| Crystal | Case | Functional | Remark | Decadic logarithm of the uptake rate ratio r(Mo(110))/r(Si3N4) at 150 °C | Decadic logarithm of the uptake rate ratio r(Mo(110))/r(Si3N4) at 250 °C | Decadic logarithm of the uptake rate ratio r(Mo(110))/r(Si3N4) at 350 °C |
|---|---|---|---|---|---|---|
| clean Mo(110) vs. a-Si3N4 bearing 4.3 NH2/nm² and 4.3 NH/nm² | initial uptake of (diisopropylamino)silane after the inhibitor (dimethylamino)trimethylsilane (100 Pa; a full layer wherever it stays), gas-phase precursor at a pressure of 10 Pa | transition-state theory on r2SCAN+rVV10 (no better than guessing on published processes) | this method missed its lab check on sticking probabilities; first steps on ideal surfaces, not a film's selectivity; one patch of a glass that a learned potential made; the slab has a lower form; this approach missed its lab check on selectivity; uptake on Mo(110) may be too high; uptake on Si3N4 may be too low | 12.6 | 11.4 | 10.6 |